crystal, theory, remark, result
Fddd Sc2Te3(001) on R-3m Ba3Nb2O8(01-12), r2SCAN+rVV10, -, interface separation energy 0.93 J/m^2; shortest interfacial contact distance 1.96 Å; interface dipole barrier 1.79 eV
Au(001)/Si-terminated Mo5Si3(110) (W5Si3 type) interface, r2SCAN+rVV10, -, work of interfacial separation per unit area 2.59 J/m^2; W_adh (upper limit 2 × metal surface energy) 2.59 J/m^2; interface spacing 1.60 Å
cubic BP(100) on tetragonal SrS2(001), r2SCAN+rVV10, -, interface separation energy 3.47 J/m^2; shortest interfacial contact distance 1.90 Å; interface dipole barrier 0.25 eV
P63/mmc Ti2GaN(0001) on I4mm BaSrTi2O6(100) [perovskite (110)], r2SCAN+rVV10, this method failed a lab check: work of separation, interface separation energy 2.66 J/m^2